* hydroxylated wurtzite ZnO(10-10) with 3.0 on-top OH, 3.0 μ-OH and 3.0 H₂O per square nanometre, surface Zn atom (bonded to 3 O, and to 3 F of the adsorbate; 1.5 Å below the adsorbate-free surface's top heavy atom) beside reacted MoF6 (turned into F6MoO (with O from the slab, on Zn)), coverage 0.75 × 10¹⁴ cm⁻²: PBEsol ΔSCF on r²SCAN+rVV10 geometries (remark: its lab check passed, but had no case like this; its calibration, in a metal, may not carry over; other products may be lower) core-level Zn 2p3/2 binding energy (from the vacuum level of the adsorbate-free surface, calibrated to one measured line) 1025.73 eV